Calculated properties

RuOF5⁻ (aq), singlet state, octahedral geometry by ωB97M-V/SMD//B3LYP-D4 with 12 explicit outer waters (remark: a closed shell was kept, though an open one is lower) → total IAO charge on the outer water molecules -0.12 e
4L WS2 (AbA/BcB/CbC/BaB), registry given bottom first, anions in caps by r²SCAN+rVV10 (remark: not checked against measurements) → layer-layer binding energy per vdW interface 22.34 meV Å⁻², electrostatic potential offset between vacuum plateaus (top minus bottom) -108.1 mV, out-of-plane dipole moment per unit area P_2D (positive upward) -0.957 pC/m
N occupying the oxygen site in amorphous 2:2:1 In-Ga-Zn oxide, at an O site with original In–O bond lengths of 2.04, 2.06 and 2.07 Å by r²SCAN (remark: a learned potential made the glass; not checked against measurements, and a related check on crystals missed; one site in one model) → (+1/−1) CTL above the VBM 0.37 eV
amorphous Si3N4 (NH2: 4.3 nm⁻², NH: 4.3 nm⁻²), O atom (bonded to C and Hf; accepting an H bond from N; one of 3 alike) of intact adsorbed Hf(OMe)4, adsorbate coverage of 0.86 per nm² by r²SCAN ΔSCF on r²SCAN+rVV10 geometries (remark: not checked against measurements; one small patch, and a learned potential made the glass; the surface is metastable, as it has a lower form) → EB(O 1s) − EB(O 1s of O bonded to C and Hf in Hf(OMe)4 gas) -1.40 eV, initial-state part of the O 1s shift (relative to O bonded to C and Hf in gaseous Hf(OMe)4) -0.34 eV, final-state (screening) part of the O 1s shift (relative to O bonded to C and Hf in gaseous Hf(OMe)4) -1.06 eV
adsorbed Mo(CO)6 on bare Rh(111), molecular adsorption, coverage 1.01 nm⁻² by vdW-DF2 (remark: the same calculation in r2SCAN+rVV10 missed its lab check; at best metastable, as a reacted form is lower in r2SCAN+rVV10) → E_slab+ads − E_slab − E_ads,free -0.40 eV
clean Cu(111), reaction HfCp(NMe2)3 → C11H22HfN3* + H* (by C-H scission; HfCp(NMe2)3 = (cyclopentadienyl)tris(dimethylamido)hafnium) at a full inhibitor layer of pyridine (bound by pyridine → C5H4N* + ½ H2; 4.7 per nm²), surface cell area 1.48 nm² by r²SCAN+rVV10 (remark: the inhibitors move aside, over an unknown barrier) → dTS(C–H), reacting atoms 1.91 Å, dTS(H–Cu), reacting atoms 2.23 Å, dTS(C–Cu), reacting atoms 4.02 Å
gas-phase dissociative electron attachment e⁻ + GeH(NMe2) → Ge(NMe2)⁻ + H by CCSD(T)//ωB97X-D3(BJ) (remark: not checked against measurements; a ground state's spin is unsure) → Eth (thermochemical, 0 K) 2.65 eV
isolated system of one neutral antimony atom and one neutral mercury atom, lowest-lying state found, measured from the free-atom dissociation limit by scalar-relativistic r²SCAN (remark: not checked against measurements) → interaction energy ΔE_int at 0.9 Å 542.9 eV, interaction energy ΔE_int at 1 Å 346.7 eV, interaction energy ΔE_int at 1.1 Å 223.5 eV, interaction energy ΔE_int at 1.2 Å 145.1 eV, interaction energy ΔE_int at 1.3 Å 94.12 eV, interaction energy ΔE_int at 1.4 Å 61.22 eV
low-density a-InGaZnO4 (ρ = 5.53 g/cm³), O atom (bonded to 1 Ga and 2 Zn; 2.60 Å from the defect) at interstitial H (charge +1; as a hydroxyl; nearest metals Zn at 2.6 Å, In at 2.7 Å, In at 2.8 Å, Ga at 3.2 Å and Ga at 3.2 Å) by HSE06 on r²SCAN geometries (remark: such values missed their lab check; a learned potential made the glass; includes a lasting rearrangement of the glass) → oxygen-17 quadrupolar coupling C_Q 4.79 MHz
amorphous In-Ga-Zn oxide (In:Ga:Zn = 3:1:2), O atom (bonded to 2 In and 2 Zn; 3.26 Å from the defect) at an O vacancy (charge 0; the missing O was bonded to 1 In, 1 Ga and 2 Zn; nearest metals Ga at 1.8 Å, Zn at 1.9 Å, Zn at 2.4 Å, In at 2.5 Å and In at 3.4 Å) by HSE06 on r²SCAN geometries (remark: such values missed their lab check; a learned potential made the glass; the sign means little, as η is near 1) → oxygen-17 quadrupolar coupling C_Q 1.23 MHz
one adsorbed C atom on an W(110) substrate by transition-state theory on RPBE with r²SCAN+rVV10's prefactor (remark: the same calculation in r2SCAN+rVV10 missed its lab check on barriers) → rate constant k_hop(25 °C) per path, easiest direction 2.4e-05 s⁻¹, rate constant k_hop(100 °C) per path, easiest direction 0.081 s⁻¹, rate constant k_hop(250 °C) per path, easiest direction 860 s⁻¹, rate constant k_hop(400 °C) per path, easiest direction 150000 s⁻¹
Ge(110) surface covered with adsorbed chlorine, reaction P(SiH3)3(g) + Cl* → P(SiH3)2* + SiH3Cl(g) (exchange with a surface group; the two bonds swap partners) at a surface Ge atom, 1.36 nm² supercell by rev-vdW-DF2//r²SCAN+rVV10 (remark: not checked against measurements; includes a rearrangement after desorption; includes the strain of a crowded layer) → ΔE_des of the gaseous product -1.75 eV